Simulation summary

compound  symmetry  case  theory  remark  highest phonon wavenumber at q = 0 (without LO–TO splitting) [cm-1]
ordered GaP0.5As0.5  P3m1, #156  at the lattice parameters of In2PAs  GFN1-xTB (tight binding)  without LO-TO splitting  257
ordered Cd0.25Zn0.25Hg0.5Te  P-42m, #111  ε = +3% along [001], all other strain components zero  Stillinger-Weber (force field)  without LO-TO splitting  242